Computed values

At the r2SCAN level, CaCl4 (P-1, triclinic) (on the lattice of SrCl4) shows a min. optical phonon freq. at Γ (imag. as negative) of 38.23 cm⁻¹, an average ε∞ of 3.180 and a zero-frequency electronic refractive index (directional average) of 1.783.
According to SOGGA, Ga3AlSb4 (Amm2) (+1.2% uniaxial strain along [001]) has a min. optical phonon freq. at Γ (imag. as negative) of 39.05 cm⁻¹.